| Compound | Case | Theory | Remark | Result |
|---|---|---|---|---|
| clean Si(001)-2×1 | reaction SiH2Cl2(g) → SiHCl2* + H* (dissociative adsorption) at neighbouring atoms of two dimers in one row (bare Si and bare Si), 2.36 nm² cell | RPBE//r2SCAN+rVV10 | not checked against measurements | adsorption energy before reaction, E(adsorbed) − E(separated) 0.24 eV |
| amorphous SiO<sub>2</sub> with a surface OH density of 4.1 nm⁻² | reaction O-H* + AlMe3 → O-AlMe2* + CH4 (first ligand exchange), calculated in a cell of 1.45 square nanometers | HSE06-D3(BJ)//r2SCAN+rVV10 with a ωB97M-V cluster correction | not checked against measurements; one patch of a glass that a learned potential made | E(pre-reaction complex) − E(surface) − E(gas-phase reactant) -1.11 eV; ΔE from infinitely separated reactants to infinitely separated products -2.46 eV; E(adsorbed products before desorption) − E(separated reactants) -2.57 eV; volatile by-product desorption energy 0.11 eV |